Computed values

BaNiZn4 (Immm) was studied in r2SCAN, where its calculated electronic band gap equals 0.0 eV.

Within HSE06, Cs2InCrCl6 (Fm-3m) is found to have a calculated electronic band gap of 1.7 eV.

Within HSE06, C6H9ClN2 (P-1) is found to have a calculated electronic band gap of 4.8 eV.

Within HSE06, Ge2As2Te5 (P-3m1) is found to have a calculated electronic band gap of 0.5 eV.

KBa3IrO6 (R-3c) was studied in HSE06, where its calculated electronic band gap equals 1.6 eV.

Y2Ag3ScS6 (C2/m) was studied in HSE06, where its calculated electronic band gap equals 2.5 eV.

Within HSE06, Ag2PdCl2F2 (Cmce) is found to have a calculated electronic band gap of 2.5 eV.

When MgBr2 (P-3m1) is measured, the band gap is 8.2 eV. MgBr2 (R-3m) was studied in HSE06, where its calculated electronic band gap equals 5.6 eV.